Calculated properties

formula; case; method; remark; formation energy of the added H (relative to H2 at 0 K, uncorrected) [eV]
a shorted capacitor of polar (Pca21) Hf0.5Zr0.5O2 (111) between Ru(0001) electrodes; 6 cation planes thick, ordered alloy, hcp Ru strained to fit the film, abrupt single-domain model, polarization counted from cubic fluorite, polarized from bottom to top, with one added H atom just under cation plane 6 from the bottom (by its place in the cubic fluorite), one per 45 Å², neutral cell; PBEsol on r2SCAN+rVV10 geometries; not checked against measurements; 0.36